W(110), with half a layer of O in threefold hollows (2×1), reaction MoCl5 → MoCl4* + Cl* at a full inhibitor layer of (dimethylamino)trimethylsilane (bound by SiMe3(NMe2) → SiC3H9* + C2H6N*; 1.2 per nm²), 1.70 nm² cell by rev-vdW-DF2//r2SCAN+rVV10 (remark: not checked against measurements; its electronic state is in doubt) => reaction energy from the separated reactants to the adsorbed products -2.20 eV